Calculations on ZnO:S (wurtzite, 4.17% of anion sites substituted) (stress-free, Zn48O46S2 cell, uniform polarization reversal through the layered hexagonal structure) with r²SCAN+rVV10 yield a mean anion travel with respect to the cation sublattice of 1.263 Å and an effective anion charge averaged over the switching path of -1.99 e.
With r²SCAN+rVV10, we obtain for wurtzite Al0.67Sc0.33N with Ti on 8.33% of the cation sites and C on 8.33% of the anion sites (stress-free, one quasi-random Al28Sc16Ti4C4N44 cell, uniform polarization reversal through the layered hexagonal structure) a mean anion travel with respect to the cation sublattice of 0.939 Å and an effective anion charge averaged over the switching path of -3.13 e.
With r²SCAN+rVV10, we obtain for polar orthorhombic (Pca21) ZrO2 with Sc on 6.25% of the cation sites and W on 3.12% of the cation sites (stress-free, one quasi-random Zr29Sc2WO64 cell, uniform polarization reversal with oxygen crossing the cation planes, through Pbcm) a mean anion travel with respect to the cation sublattice of 0.702 Å and an effective anion charge averaged over the switching path of -2.02 e.
With r²SCAN+rVV10, we obtain for wurtzite GaN with Sr on 25% of the cation sites and Si on 25% of the cation sites (stress-free, one quasi-random Ga24Sr12Si12N48 cell, uniform polarization reversal through the layered hexagonal structure) a mean anion travel with respect to the cation sublattice of 1.251 Å and an effective anion charge averaged over the switching path of -3.05 e.